DFT results

r2SCAN gives Li3Be2I7 in C2 a net magnetic moment of 0.00 μB per atom.